With LAK on r2SCAN geometries, we obtain for a Ga atom (bonded to 4 O; 3.26 Å from the defect) at interstitial H (charge -1; as a hydroxyl; nearest metals Ga at 2.6 Å, In at 2.7 Å, In at 2.7 Å, In at 2.9 Å and Zn at 3.0 Å) in InGaZnO₄ (amorphous, low density, 5.24 g/cm³) (remark: such values missed their lab check; a learned potential made the glass; metals trap two of the electrons, and in HSE06 such forms are almost never as stable as charge +1; includes a lasting rearrangement of the glass) a quadrupole coupling C_Q of ⁷¹Ga of 13.2 MHz.

With HSE06-D3(BJ)//r2SCAN+rVV10, we obtain for the etch reaction MgCl2(s) + PMe3(g) → MgCl2(PMe3)(g) of MgCl₂ (bulk) (R-3m) (remark: only r2SCAN+rVV10 has a lab check's verdict) an overall reaction energy per atom removed of 1.56 eV.

Calculations on the reaction Mo(CO)6 → Mo(CO)5* + CO at a full inhibitor layer of butylamine (bound by BuNH2 + OH* → C4H10N* + H2O; 3.6 per nm²), less one molecule per cell, on amorphous Al2O3 with 7.2 OH per nm² (1.11 nm² cell) with ωB97M-V//r2SCAN+rVV10 (remark: not checked against measurements; one patch of a glass that a learned potential made; the slab has a lower form) yield a reaction energy (from the separated reactants to the adsorbed products) of 0.23 eV.

Calculations on the Σ83 (735)[11-2] symmetric tilt grain boundary in fluorite CoSi2 with RPBE (remark: not checked against measurements; may include another fault beside the boundary; a lower structure may exist; may depend on the cell's size) yield a work of separation of 2.25 J/m².

With detailed balance with unit sticking on r2SCAN+rVV10//rev-vdW-DF2, we obtain for HN(CH₃)₂ adsorbate on Al-terminated γ-TiAl (110) (remark: the same calculation in rev-vdW-DF2 missed its lab check on binding energies; the slab's lower magnetic state isn't used) a log10 of the desorption rate constant in s⁻¹ (200 °C) of 4.5, a log10 of the desorption rate constant in s⁻¹ (300 °C) of 6.6 and a log10 of the desorption rate constant in s⁻¹ (400 °C) of 8.0.

Calculations on the reaction chain-C6* → CCCCC* + C* on Si-terminated tetragonal MoSi2(112) (chain-C6: a chain of bare carbon atoms) with RPBE//rev-vdW-DF2 (remark: the surface itself rearranges; only an estimate, as no saddle converged) yield an activation barrier from the adsorbed reactant of 1.93 eV.

With PBEsol on r2SCAN geometries, we obtain for Cl on O's site (2.0 Å into the amorphous SiO2 from the electrode's outer plane; nearest its centre are Cl at 0.0 Å, Mo at 2.4 Å and Mo at 2.6 Å) in a stack of Mo(110)/a-SiO₂/Mo(110) stack with 1.8 extra O atoms per nm² (remark: atoms' shifts narrowly missed their lab check; one small model of the interface; the stack has a lower, rebuilt form; includes a wider rearrangement of the stack; atoms move off their sites) an initial-state Mo 3d binding-energy shift caused by the defect (one atom 2.4 Å from the defect's centre) of 0.05 eV, an initial-state Mo 3d binding-energy shift caused by the defect (one atom 2.6 Å from the defect's centre, the lower in value of 2 sorts there) of -0.01 eV, an initial-state Mo 3d binding-energy shift caused by the defect (one atom 2.6 Å from the defect's centre, the higher in value of 2 sorts there) of 0.18 eV, an initial-state O 1s binding-energy shift caused by the defect (one atom 2.9 Å from the defect's centre) of -0.04 eV, an initial-state Si 2p binding-energy shift caused by the defect (one atom 3.3 Å from the defect's centre) of -0.52 eV and an initial-state O 1s binding-energy shift caused by the defect (one atom 3.4 Å from the defect's centre) of 0.03 eV.

Calculations on an O-site vacancy near the SiO₂ (nitrided)/SiC (4H, polar faces) interface (in amorphous SiO₂, 0.9 Å from interface 1 (nitrided SiO₂ on Si-face 4H-SiC(0001)), site bonded to 2 Si) with HSE (remark: one site in one model; a metastable level; this method missed its lab check) yield a transition level above valence band of amorphous SiO2 (+1/0) of 2.59 eV and a transition level below conduction band of amorphous SiO2 (+1/0) of 4.89 eV.

Calculations on AlN in the flat-layer P6_3/mmc-type hexagonal structure (planarity imposed), 33.3% of cation sites occupied by Gd (film constrained in plane to the (0001) net of the wurtzite phase, equibiaxial strain -1%, alloy modeled by one Al₃₂Gd₁₆N₄₈ SQS) with GGA-PBEsol (remark: not checked against measurements) yield a lattice constant a of 3.321 Å and a lattice constant c of 5.153 Å.

Calculations on ZrO₂:Sc (Pca2₁, 18.8% cation-site substitution, 4.69% of O sites vacant for charge balance) (fully relaxed, one Zr₂₆Sc₆O₆₁ SQS, uniform shift-across (SA) switching path through Pbcm, O passing through the cation planes) with HSE06 on r2SCAN+rVV10 geometries (remark: not checked against measurements; a more distorted form of the stress-free polar phase is lower) yield a switching barrier of 161.3 meV per formula unit.

With r²SCAN, we obtain for an O atom (bonded to 2 In and 1 Zn at 2.01 to 2.14 Å) in a-In–Ga–Zn–O with cation ratio In:Ga:Zn = 2:1:1 (defect-free, melt-quenched sample 6) (remark: such values missed their lab check; a learned potential made the glass) a quadrupole coupling C_Q of ¹⁷O of -3.56 MHz and a field-gradient asymmetry η of 0.74.

Calculations on one impact of a neutral 15 eV He atom on clean W(100) (incident along the normal, on a line that passes 1.16 Å from W at the top and 1.63 Å from W at the top, slab at 0 K, at the moment of the greatest force on the projectile) with r2SCAN molecular dynamics (remark: one trajectory, not a mean) yield a force on the projectile of 24.6 eV/Å, a distance from the projectile to the nearest W atom of 1.23 Å, a depth of the projectile (below the host's highest atom, negative above it) of 0.57 Å and a kinetic energy of the projectile of 0.92 eV.

With ωB97M-V//r2SCAN+rVV10, we obtain for H2O adsorbed on fluorinated anatase TiO2(001), with 4.7 terminal F per nm² (coverage 0.78 per nm², intact) (remark: not checked against measurements; the real surface's reconstruction is left out) an adsorption energy (negative if bound) of -0.96 eV.

With r2SCAN+rVV10, we obtain for free-standing 2H-WS₂ monolayer with Zr at the W site (remark: depends on the cell's size; such values missed their lab check) a transition level above valence band (+1/0) of -0.20 eV, a transition level below conduction band (+1/0) of 2.17 eV and a transition level relative to the vacuum level (+1/0) of -6.15 eV.

Calculations on the gas-phase dissociation Sn(OAc) → Sn + OAc with ωB97M-V//ωB97X-D3(BJ) (remark: not checked against measurements; an atom's spin-orbit lowering may be too small) yield a bond dissociation energy at 0 K of 4.10 eV.

Calculations on dissociative ionization of gas-phase OsO₃ by electron impact to give OsO₂⁺ + O + 2e⁻ with PBE0-D3(BJ)//ωB97X-D3(BJ) (remark: not checked against measurements) yield a thermochemical threshold energy at 0 K of 15.96 eV.